Simulation summary

## MgYAu$_2$ (space group P6$_3$/mmc), Ag-on-Mg substitution, 1 out of 8
r2SCAN results
cell parameter a: 4.641 Å
cell parameter along the c axis: 9.016 Å
⟨d$_{NN}$⟩ (dopant site, 6-fold coordination): 2.842 Å
per-atom volume change ΔV/V$_0$: -0.048 %

## ZrSeTe (space group P21/m), sheet, 1 layer
rVV10 results
E$_f$: -0.96 eV/atom

## Fr$_2$Na$_3$LiP$_2$ (space group Pm)
PBEsol results
polycrystalline shear modulus in the Voigt-Reuss-Hill approximation: 7.25 GPa
Hill-averaged Young's modulus: 19.01 GPa
maximum phonon frequency at Γ (simulation cell): 298.6 cm-1
mixing energy relative to FrNa$_2$P and FrLi$_2$P in the Pmmn structure: 28.30 meV atom⁻¹
VRH Poisson's ratio: 0.311
polycrystalline longitudinal elastic wave velocity v$_l$: 2.563 km/s

## LiO2 (space group Pbca)
vdW-DF3-opt1 results
calculated direct gap E$_g$,dir: 0.295 eV

## HfVCo$_4$ (space group F$\bar{4}$3m), Sc-on-Hf substitution, 1 out of 4
PBEsol results
cell parameter a: 6.608 Å
⟨d$_{NN}$⟩ (dopant site, 16-fold coordination): 2.769 Å
per-atom volume change ΔV/V$_0$: -0.195 %

## Ti$_2$V$_2$GaS$_8$ (space group Imm2), Hf-on-Ti substitution, 1 out of 4
PBEsol results
mean density of states in a window of roughly ±0.4 eV centred on E$_F$: 0.479 states/eV per atom
spin polarisation near the Fermi level: -2.32 %
total spin magnetic moment of the cell: 1.91 μB
maximum site-projected spin moment: 0.440 μB

## Fe$_2$Ge (space group P$\bar{6}$2m), (10$\bar{1}$0) surface, film thickness 11.4 Å
r2SCAN results
vacuum work function: 4.63 eV

## TiWN (space group I4$_1$md)
r²SCAN+SOC results
average volume per atom: 11.9 A^3/atom

## TiIrCuAl (space group F$\bar{4}$3m), (110) surface, film thickness 6.4 Å
HISS+SOC results
mean density of states in a window of roughly ±0.2 eV centred on E$_F$: 0.374 states/eV per atom

## Hg$_2$Zn$_2$S$_3$Se (space group Cm), Bi-on-Se substitution, 1 out of 4
HSE06 results
remark: doubtful: it includes the strain energy of another functional's geometry
substitution energy: 2.83 eV

## Na$_2$LaBiTe$_4$ (space group P2/m), Sr-on-La substitution, 1 out of 4
r²SCAN+D3(BJ)-ATM results
substitution energy: 1.62 eV

## La$_4$YSn$_3$ (space group I4/mcm), (101) surface, film thickness 5.6 Å
HSE06 results
remark: doubtful: it includes the strain energy of another functional's geometry
γ$_{surf}$: 0.87 J/m²

## LaRhNiP$_2$ (space group P4/nmm), (100) surface, film thickness 12.2 Å
r²SCAN+rVV10 results
γ$_{surf}$: 1.38 J/m²

## Ni, W substitutional, 1 out of 27
HSE06 results
spin polarisation near the Fermi level: -38.77 %
maximum site-projected spin moment: 0.953 μB

## CaSnO$_3$ (space group Pnma), Se-on-O substitution (next to 2 Ca and 2 Sn), 1 out of 24
MACE-MPA-0 (machine-learned potential) results
substitution energy: 4.75 eV

## Hf$_6$Zr$_2$CN$_7$ (space group Pmmm), B-on-N substitution (site 5 of 5), 1 out of 14
r2SCAN results
substitution energy: 1.78 eV